crystal	case	theory	remark	reaction energy Er for occupying the vacant O site from ½N₂ (charge state going from 0 to -1, electron chemical potential at the CBM, negative if downhill) [eV]	reaction energy Er for occupying the vacant O site from ½N₂ (charge state going from +2 to -1, electron chemical potential at the CBM, negative if downhill) [eV]
nitrogen substituting for oxygen in amorphous InGaZnO₄ with a low density of 5.53 g/cm³	at an O site originally bonded to Ga at 1.86 Å, Zn at 1.96 Å, In at 2.11 Å	HSE06 (relaxed in HSE06)	a learned potential made the glass; not checked against measurements, and a related check on crystals missed; one site in one model	-0.03	-0.26